Within r2SCAN, the Dy-Al compound DyAl$_{3}$ (space group R$\bar{3}$m) is found to have an Im ε$_{inter}$ at ħω = 3 eV of 19 and an Im ε$_{inter}$ at ħω = 5 eV of 7.3.